First-principles data

Formula, System, Theory, Calculated minimum direct energy gap [eV], experiment
R-niobia, +1.5% equibiaxial strain in (100), DFT-HSE06, 4.610, "unstrained Nb2O5 (orthorhombic, Pbam): band gap 3.5 eV"